- Pb₃Sb₂S₄Te₂ [R3̄m]: r²SCAN+rVV10 lowest q = 0 optical phonon frequency ν_opt (minus sign if imaginary) 21.67 cm^-1